Calculated properties

[rev-vdW-DF2] RhCl adsorbed on Rh(211) precovered with 5.6 CO per nm², 1.07 nm² cell (remark: this method missed its lab check on clean surfaces): formation energy E_f with respect to solid rhodium and gaseous HCl and H2 = -0.75 eV, weakening of adsorption relative to the clean surface (positive if weaker) = 0.42 eV
[r²SCAN-D4//ωB97X-D3(BJ)] gaseous AsHBr, name: bromohydridoarsenic (remark: not checked against measurements): vertical ionization energy = 8.93 eV, IE_ad = 8.87 eV, E(neutral) − E(anion) with both at the neutral equilibrium geometry = 1.36 eV, adiabatic electron affinity E_ea = 1.50 eV, vertical detachment energy of the anion = 1.56 eV
[LAK on r²SCAN geometries] In-Ga-Zn oxide (amorphous, 10:1:1 metal atomic ratio), In atom (with a share of the trapped electrons; neighbours O at 2.08, 2.17, 2.19 and 2.20 Å; nearest metal In at 2.92 Å; 2.45 Å from the defect) at an O vacancy holding one H (charge -1; as H on metal; the missing O was bonded to 4 In; nearest metals In at 2.2 Å, In at 2.4 Å, In at 2.5 Å, In at 2.6 Å and In at 2.6 Å) (remark: such values missed their lab check, which had only other elements; a learned potential made the glass; it may ionize in a larger cell; metals trap two of the electrons, and in HSE06 such forms are almost never as stable as charge +1): indium-115 quadrupolar coupling C_Q = 205 MHz, asymmetry parameter η of the electric field gradient tensor = 0.54
[rev-vdW-DF2//r²SCAN+rVV10] AlCl3 adsorbed on graphite(0001), undissociated, 0.77 molecules/nm² (remark: not checked against measurements; counts from the monomer, though the vapour can be largely dimers): energy of adsorption, negative when adsorption is favorable = -0.52 eV